DFT results

Q: What does HSE06 give for a film with its surfaces parallel to the (001) planes of Ga2Ni2Sr (~9 Å thick, indexed on the ordered crystal's axes, outermost Ni replaced by Au)?
A: The electronic density of states near the Fermi level (within about 0.2 eV) is 0.443 states/eV per atom.

Q: What does r2SCAN give for HfMgSb(001) (space group P4/nmm) (film 22.0 angstroms in thickness)?
A: The electronic density of states near the Fermi level (within about 0.2 eV) is 0.319 states/eV per atom.

Q: What does PBEsol give for AgNiMg2(110) (space group P4/mmm) (film 15.2 angstroms in thickness)?
A: The electronic density of states near the Fermi level (within about 0.2 eV) is 0.495 states/eV per atom.

Task: estimate the r2SCAN result for Fe3Ni7 (space group C2/m).
Answer: electronic density of states near the Fermi level (within about 0.2 eV) 0.643 states/eV per atom, spin polarization around the Fermi energy -56.00 % and largest on-site spin moment 3.188 μ_B

Task: estimate the LDA result for BiSnSc4N2 (space group P-6m2).
Answer: electronic density of states near the Fermi level (within about 0.2 eV) 0.458 states/eV per atom

Task: estimate the r2SCAN result for the (100) surface of beta-MoB (space group Cmcm) (7.8 Å film).
Answer: electronic density of states near the Fermi level (within about 0.2 eV) 0.591 states/eV per atom

Task: estimate the LDA result for the (0001) surface of Co (space group P6/mmm) (4.0 Å film).
Answer: electronic density of states near the Fermi level (within about 0.2 eV) 1.505 states/eV per atom, spin polarization around the Fermi energy -65.13 %, largest on-site spin moment 1.824 μ_B, magnetocrystalline anisotropy per atom (positive favours an easy axis over an easy plane) 0.184 meV atom⁻¹, magnetocrystalline anisotropy constant times film thickness, K·t (positive for an easy axis) 1.145 mJ/m² and orbital part of the moment on the most strongly magnetic element 0.070 μ_B

Q: What does r2SCAN give for Rh4MnHf5(110) (space group P4/mmm) (film 4.5 angstroms in thickness)?
A: The electronic density of states near the Fermi level (within about 0.2 eV) is 0.690 states/eV per atom, the spin polarization around the Fermi energy is -10.72 % and the largest on-site spin moment is 3.484 μ_B.

Task: estimate the r2SCAN result for Bi2Sn4P (space group R-3m).
Answer: electronic density of states near the Fermi level (within about 0.2 eV) 0.431 states/eV per atom

Q: What does PBEsol give for the (10-10) surface of Co7Ni2 (space group P-31m) (11.0 Å film)?
A: The electronic density of states near the Fermi level (within about 0.2 eV) is 1.132 states/eV per atom, the spin polarization around the Fermi energy is -70.04 % and the largest on-site spin moment is 1.881 μ_B.

Q: What does LDA+SOC give for Zn2IrGe(0001) (space group P63/mmc) (film 12.3 angstroms in thickness)?
A: The electronic density of states near the Fermi level (within about 0.2 eV) is 0.219 states/eV per atom.

Task: estimate the HISS result for Pt2FeTa(100) (space group I4/mmm) (film 3.8 angstroms in thickness).
Answer: electronic density of states near the Fermi level (within about 0.2 eV) 0.490 states/eV per atom and largest on-site spin moment 3.477 μ_B